[PBEsol] CuO (P42/mmc), (101) surface, 5.0 Å film: surface energy = 0.64 J/m²
[MACE-MPA-0+D3(BJ) (machine-learned potential)] LaLu5Al2O12 (#8): atomic volume = 12.7 Å3/atom
[revPBE] GeSb2Se4 (#160), two-dimensional structure, 1 layer (remark: doubtful): electron affinity χ = 4.77 eV
[PBE+D3(BJ)] TaWS3Se (#12), two-dimensional structure, 1 layer: nearest-neighbor distance averaged over all atoms = 2.449 Å, separation of the outermost nuclei along the surface normal = 3.290 Å, lattice constant a = 3.276 Å, b = 5.679 Å
[PBE] In2AsSb (#156), neutral In-on-Sb antisite, under +1% of biaxial strain in the (0001) plane, 36-atom cell (remark: doubtful): total magnetic moment per cell = 0.240 Bohr magnetons, largest local magnetic moment (spin contribution) = 0.028 Bohr magnetons
[LDA] Pb3C2Ge (#156): density of states within about 0.2 eV of the Fermi energy = 0.257 states/eV per atom
[PBE] TaVSn2S8, two-dimensional structure: net spin moment = 0.12 Bohr magnetons per atom
[PBEsol] Si2CGe(11-20) surface (#156), 6.9 Å film: surface energy = 0.44 J/m²